1. ordered Ge₁.₅Si₁.₅N₄ (space group No. 6): HSE06@PBE calculated band gap 4.82 eV
2. CoF2 (space group P42/mnm), -1.6% biaxial strain in the (001) plane: SevenNet-l3i5 (machine-learned potential) lowest optical phonon at the zone centre (negative if imaginary) 33.49 cm⁻¹
3. GaBC (space group No. 187): LDA (remark: doubtful: it relaxed to a cell whose proportions differ from the given one's by over 8%) volume 10.1 Å³ per atom
4. cubic AlP, +1.5% (001) biaxial strain: PBE density 2.272 g/cm³, mean distance to the nearest neighbour 2.397 Å, shortest distance from Al to its first shell of neighbours 2.397 Å, longest distance from Al to its first shell of neighbours 2.397 Å, strain normal to the (001) plane -1.483 % [observed: unstrained AlP (zincblende, F-43m): density 2.42 g/cm³ (298 K)]
5. ordered W₀.₅Mo₀.₅O₃ (space group No. 99), under 1.5 GPa: SevenNet-0 (machine-learned potential) volume 14.4 Å³ per atom
6. Cd₃In₂O₆ (space group No. 160): MACE-MPA-0 (machine-learned potential) volume 15.6 Å³ per atom
7. Ba3SrO4 (space group Pm-3m), +1.5% uniaxial strain along [001]: MACE-MPA-0 (machine-learned potential) energy relative to the unstrained cell 1.412 meV/atom, uniaxial stress, positive in tension 1.405 GPa
8. Li2Ga2S3Te, sheet, on the lattice of In2Ga2S3Te: PBE (remark: doubtful) work function 4.71 eV
9. CsCl-type MgAu, +3% (111) biaxial strain, out-of-plane dimension fixed: revPBE+D3(BJ) density of states within about 0.2 eV of the Fermi level 0.286 states/eV per atom, mean Fermi velocity 13.30 10⁵ m/s, energy relative to the unstrained cell 20.75 meV/atom, mean in-plane stress, positive in tension 6.115 GPa
10. YSc2InN4 (space group I-4m2), -3% uniaxial strain along [001], other dimensions held: LDA energy relative to the unstrained cell 14.10 meV/atom, uniaxial stress, positive in tension -13.27 GPa
11. Ge₃Sb₂S₃Te₃ (space group No. 8), +0.75% (100) biaxial strain: SevenNet-l3i5 (machine-learned potential) energy relative to the unstrained cell 0.510 meV/atom, mean in-plane stress, positive in tension 0.377 GPa
12. SiO₂ (space group No. 15), -1.5% [100] uniaxial strain: r2SCAN lattice constant a 8.799 Å, lattice constant b 4.881 Å, lattice constant c 8.751 Å, density 2.299 g/cm³, mean distance to the nearest neighbour 1.607 Å, shortest distance from O to its first shell of neighbours 1.602 Å [observed: unstrained SiO2 (amorphous, fused quartz): density 2200 kg/m³ (298 K)]